{"formula": "Mn3FeRu2As3", "sg": "Amm2", "xc": "SevenNet-l3i5 (machine-learned potential)", "arithmetic mean of the Voigt and Reuss shear moduli [GPa]": 47.98, "Hill-averaged Young's modulus [GPa]": 131.9, "highest Γ-point phonon frequency of the simulation cell [cm^-1]": 321.8}